DFT results

| formula | space group | case | method | remark | result |
|---|---|---|---|---|---|
| Sr2Au2Bi | #71 | - | MACE-MPA-0 (machine-learned potential) | doubtful: it relaxed to a cell whose proportions differ from the given one's by over 8% | VRH shear modulus G 15.83 GPa; VRH Young's modulus 41.66 GPa; ΔE relative to Cmmm 18.90 meV/atom; Voigt-Reuss-Hill Poisson ratio ν_VRH 0.316; polycrystalline longitudinal sound velocity 2.597 km s⁻¹; transverse wave speed cT in a polycrystalline solid 1.347 km s⁻¹ |
| dicopper tin trisulfide | #164 | on the lattice of Cd2SnS3 | PET-MAD-S 1.6 (machine-learned potential) | - | VRH shear modulus G 15.57 GPa; VRH Young's modulus 38.35 GPa; c11 98.33 GPa; c12 19.56 GPa; c13 -1.46 GPa; c33 28.93 GPa |
| TaTi2W3Al2 | #5 | - | PET-OMat-S (machine-learned potential) | - | VRH shear modulus G 71.69 GPa; VRH Young's modulus 189.5 GPa; Voigt-Reuss-Hill Poisson ratio ν_VRH 0.321; polycrystalline longitudinal sound velocity 4.907 km s⁻¹; transverse wave speed cT in a polycrystalline solid 2.518 km s⁻¹; elastic-constant Debye temperature TD 331.9 K |
| VNb3C2N2 | #156 | - | MACE-MPA-0 (machine-learned potential) | - | VRH shear modulus G 101.7 GPa; VRH Young's modulus 275.0 GPa; c11 470.3 GPa; c12 226.9 GPa; c13 206.9 GPa; c33 577.0 GPa |
| Ir3Al3Si | #166 | - | PET-OMat-S (machine-learned potential) | - | VRH shear modulus G 60.19 GPa; VRH Young's modulus 163.1 GPa; c11 299.8 GPa; c12 153.6 GPa; c13 116.7 GPa; c33 308.1 GPa |
| C4H6O4 | P21/c | - | rVV10 | - | VRH shear modulus G 5.24 GPa; VRH Young's modulus 13.98 GPa; Voigt-Reuss-Hill Poisson ratio ν_VRH 0.333 |
| Ga2Al2NP3 | #156 | - | r2SCAN | - | VRH shear modulus G 54.96 GPa; VRH Young's modulus 139.8 GPa; c11 172.7 GPa; c12 70.85 GPa; c13 51.77 GPa |
| ScSb2O4Cl | #123 | on the lattice of LuSb2O4Cl | r2SCAN | - | VRH shear modulus G 43.91 GPa; VRH Young's modulus 110.0 GPa; c11 183.5 GPa; c12 103.6 GPa; c13 23.98 GPa |
| CuCo3Ni2 | #38 | - | EAM (force field) | - | VRH shear modulus G 68.57 GPa; VRH Young's modulus 181.1 GPa; Voigt-Reuss-Hill Poisson ratio ν_VRH 0.321; polycrystalline longitudinal sound velocity 5.418 km s⁻¹; transverse wave speed cT in a polycrystalline solid 2.783 km s⁻¹; elastic-constant Debye temperature TD 415.0 K |
| NiCu2Al4 | #65 | - | MACE-MPA-0 (machine-learned potential) | - | VRH shear modulus G 63.86 GPa; VRH Young's modulus 164.3 GPa; Voigt-Reuss-Hill Poisson ratio ν_VRH 0.286; polycrystalline longitudinal sound velocity 6.535 km s⁻¹; transverse wave speed cT in a polycrystalline solid 3.578 km s⁻¹; elastic-constant Debye temperature TD 493.2 K |
| Zn7S5SeTe | R3m | - | PET-MAD-S 1.6 (machine-learned potential) | - | VRH shear modulus G 31.57 GPa; VRH Young's modulus 81.94 GPa; c11 111.6 GPa; c12 49.26 GPa; c13 39.12 GPa; c33 130.4 GPa |
| Ga6NPAs4 | #6 | - | MACE-MPA-0 (machine-learned potential) | - | VRH shear modulus G 33.87 GPa; VRH Young's modulus 87.51 GPa; Voigt-Reuss-Hill Poisson ratio ν_VRH 0.292; theoretical Vickers hardness (Hv, empirical model) 5.114 GPa; polycrystalline longitudinal sound velocity 4.785 km s⁻¹; transverse wave speed cT in a polycrystalline solid 2.593 km s⁻¹ |